First-principles data

Ti6Mo3WRh2 (I4mm)
functional: SG4
mean atomic volume: 15.1 Å^3/atom

Zr3Ti2N5 (I4/mmm)
functional: r2SCAN
mean atomic volume: 11.2 Å^3/atom

Sr2AlGaP4O16 (C2/m)
functional: r2SCAN
mean atomic volume: 12.5 Å^3/atom

In5NP2Sb2 (R3m)
functional: PBEsol
mean atomic volume: 26.6 Å^3/atom

Ca5Au4Ge (P4/mmm)
functional: r2SCAN
mean atomic volume: 23.5 Å^3/atom

MgScAu2 (P63/mmc)
functional: r2SCAN
mean atomic volume: 19.2 Å^3/atom

Ba2CaNbO6 (C2/m)
functional: MACE-MPA-0 (machine-learned potential)
mean atomic volume: 15.9 Å^3/atom

PdPtAuZn (I4/mmm)
functional: PET-OMat-S (machine-learned potential)
mean atomic volume: 15.6 Å^3/atom